Calculated properties

crystal & space group & theory & average distance from the Li site to its 4 nearest neighbors [angstrom] \\
\hline
Li2HgGeS3Se & Cm, monoclinic & DFT-PBEsol & 2.429 \\
LiZnInSe3 & Cm, monoclinic & DFT-PBEsol & 2.511 \\